## C28H15N5 [#2], at 1.5 GPa
r2SCAN+D3(BJ) results
calculated bandgap: 0.00 eV

## In2PbCl2Br2 [C2/m]
HSE06 results
calculated bandgap: 2.26 eV